DFT results

* Ti2AgAu (P2/m, No. 10), 2/2 SL: EAM (force field) Hill shear modulus 29.71 GPa, Hill-averaged Young's modulus 82.35 GPa, isotropic Poisson ratio (VRH) 0.386, polycrystalline longitudinal sound velocity 4.139 km/s, polycrystalline transverse sound velocity 1.784 km/s, Debye temperature (elastic) 229.8 K
* GeP, ultrathin sheet: HISS E_vac − E_VBM 6.51 eV
* MgAsP (I212121, No. 24), 1/1 SL: HSE06 hybrid DFT computed energy band gap 1.76 eV
* CdRu2P (Cmcm, No. 63): PET-OMat-S (machine-learned potential) volume 15.6 Å3/atom
* Cu2AlGaO4 (P-6m2, No. 187), 2/2 SL: HSE06 hybrid DFT ΔHf -1.80 eV per atom
* KRbTiCl5 (Pmmm), 1 + 1 superlattice: GGA-PBEsol net spin moment 0.12 μ_B/atom
* Fe3Co4Cu (P4/mmm): GGA-PBEsol volume 10.9 Å3/atom
* YGaGe2 (P4/mmm, No. 123): SevenNet-0 (machine-learned potential) elastic stiffness constant C11 57.49 GPa, elastic stiffness constant C12 62.98 GPa, elastic stiffness constant C13 61.71 GPa, elastic stiffness constant C33 75.92 GPa, elastic stiffness constant C44 20.83 GPa
* Nb6TeS (Pm-3, No. 200), 1/1 SL: r2SCAN meta-GGA ΔHf -0.20 eV per atom
* Hg2SnGeP4 (I-4): SG4 volume 23.4 Å3/atom
* RhSn2 (Cmce, No. 64): SCAN density of states N(E) averaged over approximately EF ± 0.4 eV 0.334 states/eV per atom
* TiW (Pm-3m): r2SCAN+SOC reflectivity at 589 nm 44.06 %, refractive index at a wavelength of 589 nm 2.532, extinction coefficient k at 589 nm 2.373, refractive index at a wavelength of 193 nm 0.963, extinction coefficient k at 193 nm 2.828
* Li2Cd2Ag (P4/n, No. 85), 2/2 SL: r2SCAN meta-GGA (remark: doubtful) average nearest-neighbor distance around Li (CN = 12) 2.947 Å
* Ag2ScAlO4 (P2/m), 1 + 1 superlattice: mBJ electron effective mass 0.60 mₑ
* NiGe2 (Fm-3m, No. 225): r2SCAN meta-GGA volume 15.3 Å3/atom
* MoAs2 (C2/m): HSE06 hybrid DFT computed energy band gap 0.00 eV; vs expt.: band gap = 0 eV (a metal, no gap)
* CsLaS2 (R-3m, No. 166): r2SCAN meta-GGA electron effective mass 0.58 mₑ
* Pd3Cd (P63/mmc, No. 194): PBEsol+DMFT computed energy band gap 0.00 eV
* L12 Ni3Mn (Pm-3m): DFT-LDA density of states N(E) averaged over approximately EF ± 0.4 eV 1.217 states/eV per atom, spin polarisation near the Fermi level 33.93 %, largest atomic spin magnetic moment 2.696 μ_B; vs expt.: ordered moment = 3.2 μB (for Mn, ordered alloy)
* YNi2Ge2 (P4/nmm, No. 129): r2SCAN-L (remark: doubtful: it includes the strain energy of another functional's geometry) ΔHf -0.67 eV per atom
* Cu4Sn2BiSb (P-6m2, No. 187), 1/1 SL: GGA-PBEsol volume 19.1 Å3/atom
* TaNb2WGa2 (P4mm, No. 99), 2/2 SL: r2SCAN meta-GGA density of states N(E) averaged over approximately EF ± 0.4 eV 0.617 states/eV per atom
* LiNbO3-type ZnTiO3: MACE-MPA-0+D3(BJ) (machine-learned potential) volume 10.4 Å3/atom
* Mo2NiPt (P2/m, No. 10), 2/2 SL: r2SCAN meta-GGA density of states N(E) averaged over approximately EF ± 0.4 eV 0.724 states/eV per atom